Calculated properties

compound	symmetry	functional	theoretical minimum vertical gap between the valence and conduction bands [eV]	mass density [g/cm3]	energy relative to competing phases [meV/atom]
LaGaN2	I-42d	r²SCANh	3.19	6.80	152